Simulation summary

| Compound | Space group | System | Functional | Remark | Result |
|---|---|---|---|---|---|
| diamond cubic Si | Fd-3m | Ga on Si's site next to interstitial Cu, charge 0 | r²SCAN | such values missed their lab check; one k-point can split like atoms by about 0.3 eV; the frozen core may make Si's shifts 10 to 20% too large | initial-state Si 2p binding-energy shift from the perfect crystal (mean over 3 atoms 4.8 Å from the defect's centre) -0.08 eV |
| 4H-SiC | P63mc | N on C's site next to interstitial O, 4H polytype, charge -1, on the C site with 4 Si at 1.89 Å | r²SCAN | such values missed their lab check; the frozen core may make Si's shifts 10 to 20% too large | initial-state Si 2p binding-energy shift from the perfect crystal (mean over 2 atoms 4.2 Å from the defect's centre) -0.65 eV |
| low quartz (SiO2) | - | substitutional aluminum on the silicon site, defect charge of -1 | r²SCAN | such values missed their lab check; the frozen core may make Si's shifts 10 to 20% too large | initial-state Si 2p binding-energy shift from the perfect crystal (mean over 4 atoms 3.1 Å from the defect's centre) -1.34 eV |
| Si2N2O | Cmc21, No. 36 | substitutional phosphorus on the silicon site next to a hydrogen interstitial defect, defect charge of -2 | r²SCAN | such values missed their lab check | initial-state Si 2p binding-energy shift from the perfect crystal (mean over 2 atoms 2.9 Å from the defect's centre, the higher in value of 2 sorts there) -1.42 eV; initial-state Si 2p binding-energy shift from the perfect crystal (one atom 3.0 Å from the defect's centre) -1.42 eV; initial-state N 1s binding-energy shift from the perfect crystal (one atom 3.1 Å from the defect's centre) -1.25 eV; initial-state Si 2p binding-energy shift from the perfect crystal (one atom 3.5 Å from the defect's centre) -2.37 eV; initial-state O 1s binding-energy shift from the perfect crystal (one atom 3.6 Å from the defect's centre, the lower in value of 2 sorts there) -1.28 eV; initial-state O 1s binding-energy shift from the perfect crystal (one atom 3.6 Å from the defect's centre, the higher in value of 2 sorts there) -1.22 eV |
| β-Si3N4 | - | substitutional oxygen on the nitrogen site next to substitutional phosphorus on the silicon site, charge q = -2, host site N (CN 3, d(N–Si) = 1.73 Å) | r²SCAN | such values missed their lab check; the frozen core may make Si's shifts 10 to 20% too large | initial-state Si 2p binding-energy shift from the perfect crystal (one atom 2.8 Å from the defect's centre, the lower in value of 2 sorts there) -1.53 eV; initial-state Si 2p binding-energy shift from the perfect crystal (one atom 2.8 Å from the defect's centre, the higher in value of 2 sorts there) -0.61 eV; initial-state Si 2p binding-energy shift from the perfect crystal (one atom 3.0 Å from the defect's centre, the 3rd highest in value of 3 sorts there) -1.84 eV; initial-state Si 2p binding-energy shift from the perfect crystal (one atom 3.0 Å from the defect's centre, the 2nd highest in value of 3 sorts there) -1.27 eV; initial-state Si 2p binding-energy shift from the perfect crystal (one atom 3.0 Å from the defect's centre, the highest in value of 3 sorts there) -0.61 eV; initial-state Si 2p binding-energy shift from the perfect crystal (one atom 3.2 Å from the defect's centre) -1.00 eV |
| HfSiO4 | I41/amd, No. 141 | substitutional nitrogen on the oxygen site next to a hydrogen interstitial defect, defect charge of 0 | r²SCAN | such values missed their lab check | initial-state Si 2p binding-energy shift from the perfect crystal (one atom 1.9 Å from the defect's centre) -0.27 eV; initial-state O 1s binding-energy shift from the perfect crystal (one atom 2.5 Å from the defect's centre) 0.02 eV; initial-state O 1s binding-energy shift from the perfect crystal (mean over 2 atoms 2.6 Å from the defect's centre, the 3rd highest in value of 3 sorts there) -0.11 eV; initial-state O 1s binding-energy shift from the perfect crystal (mean over 2 atoms 2.6 Å from the defect's centre, the 2nd highest in value of 3 sorts there) -0.03 eV; initial-state O 1s binding-energy shift from the perfect crystal (one atom 2.6 Å from the defect's centre, the highest in value of 3 sorts there) 0.15 eV; initial-state O 1s binding-energy shift from the perfect crystal (one atom 2.7 Å from the defect's centre) -0.10 eV |
| zircon (ZrSiO4) | - | substitutional nitrogen on the oxygen site, defect charge of -1 | r²SCAN | such values missed their lab check; the frozen core may make Si's shifts 10 to 20% too large | initial-state Si 2p binding-energy shift from the perfect crystal (one atom 1.7 Å from the defect's centre) -0.93 eV; initial-state Si 2p binding-energy shift from the perfect crystal (one atom 3.3 Å from the defect's centre) -0.29 eV |